Simulation summary

formula	symmetry	system	theory	remark	result
clean p(2×2)-reconstructed Si(100) surface with asymmetric dimers	-	band of the symmetric C-H stretch of CH2 bonded to C and N (the lower in wavenumber of 2 such; one mode per cell) at the reacting site after the step Hf(NEtMe)4 → Hf(NEtMe)3* + NEtMe*, supercell cross-section 1.2 nm²	DFT (PBEsol)	the product may have lower forms	harmonic wavenumber 2811 cm-1
low quartz (silica)	-	B$_{Si}$-Mg$_{Si}$ associate, charge 0, C1 symmetry, local vibrational mode: the highest of 4	r2SCAN meta-GGA	its lab check passed, but had no case like this	harmonic wavenumber 1383 cm-1; harmonic wavenumber (¹⁰B in place of ¹¹B at the defect's B) 1422 cm-1
4H-silicon carbide	-	C$_{i}$-H$_{i}$ associate, 4H polytype, charge +1, Cs symmetry, local vibrational mode: the highest of 6, mainly a stretch of C-H	PBEsol at r2SCAN's lattice	-	harmonic wavenumber 2799 cm-1
disilicon dinitride oxide (Si$_2$N$_2$O)	#36	N$_{O}$-V$_{O}$ associate, charge -1, Cs symmetry, local vibrational mode: the 2nd highest of 2, in a phonon gap	RPBE at r2SCAN's lattice	its lab check passed, but had no case like this; the structure may be metastable in r2SCAN; may lie within the host's longitudinal optical band	harmonic wavenumber 787 cm-1
hydroxylated MgO(111), with 13.1 bridging OH per nm²	-	band of the symmetric Hf-Cl stretch of Cl bonded to Hf (mixed with the motion of the slab's own bonds; one mode per cell) at the reacting site after the step O-H* + HfCl4 → O-HfCl3* + HCl, supercell cross-section 0.9 nm²	r2SCAN+rVV10	such values missed their lab check in r2SCAN+rVV10; the product may have lower forms; less sure, as it couples to atoms that were held	harmonic wavenumber 320 cm-1; harmonic wavenumber with D in place of H 319 cm-1
beta-silicon nitride	-	Ti$_{Si}$-H$_{i}$ associate, charge -2, Cs symmetry, local vibrational mode: the 7th highest of 7, mostly of atoms other than the defect's H, in a phonon gap	r2SCAN meta-GGA	its lab check passed, but had no case like this	harmonic wavenumber 780 cm-1
molybdenite (molybdenum disulfide)	#194	N$_{S}$-V$_{S}$ associate, 2H polytype, at the measured lattice, charge +1, C3v symmetry, local vibrational mode: the 2nd highest of 2	RPBE	the structure may be metastable in r2SCAN; may lie within the host's longitudinal optical band	harmonic wavenumber 494 cm-1
gaseous RhOF⁻	-	quartet, anion of: fluorooxorhodium	ωB97X-D3(BJ)	-	harmonic wavenumber (mode 1 of 4 in ascending order) 157 cm-1; harmonic wavenumber (mode 2 of 4 in ascending order) 159 cm-1; harmonic wavenumber (mode 3 of 4 in ascending order) 466 cm-1; harmonic wavenumber (mode 4 of 4 in ascending order) 858 cm-1